Task: estimate the DFT (LDA) result for HZO (P2_1, #4).
Answer: calculated electronic band gap 3.6 eV

Task: estimate the SevenNet-0 (machine-learned potential) result for NiAg (R-3m, #166).
Answer: formation energy 0.3 eV per atom

Task: estimate the DFT-PBE result for ZrWSn2Se4S4 (C2/m, #12) (remark: doubtful: the average over energy may be far from the value at the Fermi level itself, and can even change the other way).
Answer: N(E) within ~0.4 eV of E_F 0.432 states/eV per atom

Q: What does HSE03 give for HfSn3S8 (P-4m2, #115) (at a pressure of 4.5 GPa)?
A: The calculated direct gap E_g,dir is 0.203 eV.